DFT results

With GGA-PBEsol, we obtain for SnAgPd (space group P4/nmm) a mean density of states in a window of roughly ±0.2 eV centred on EF of 0.428 states/eV per atom.
With GGA-PBEsol, we obtain for ZrPdAuIn (space group F-43m) (-1% biaxial strain in the (111) plane) a mean density of states in a window of roughly ±0.2 eV centred on EF of 0.432 states/eV per atom, an average Fermi velocity of 5.792 10⁵ m/s, an energy relative to the unstrained structure of 3.343 meV atom⁻¹ and a ⟨σ∥⟩ (tension positive) of -2.694 GPa.
Calculations on AlCr (space group Pm-3m) with r²SCAN (remark: not the ground state) yield a mean density of states in a window of roughly ±0.2 eV centred on EF of 0.326 states/eV per atom, an average Fermi velocity of 4.501 10⁵ m/s, a spin polarization near the Fermi level of -57.00 %, a polycrystalline shear modulus in the Voigt-Reuss-Hill approximation of 102.6 GPa, a Young's modulus (Voigt–Reuss–Hill average) of 242.8 GPa and a stiffness matrix element C11 of 214.1 GPa.
Calculations on Au3Mg (space group I4/mmm) (+2% uniaxial strain along [001]) with AM05 yield a mean density of states in a window of roughly ±0.2 eV centred on EF of 0.304 states/eV per atom and an average Fermi velocity of 11.14 10⁵ m/s.